Simulation summary

When Fm-3m LaMg3(110) on Fm-3m MgO(100) is calculated with r2SCAN+rVV10, the d_min (film–substrate) is 2.22 angstrom and the interface dipole barrier is 1.61 eV.
When the B2 ErMg (100)/tetragonal SrMoO4 (001) interface is calculated with r2SCAN+rVV10, the d_min (film–substrate) is 2.07 angstrom and the interface dipole barrier is -0.50 eV.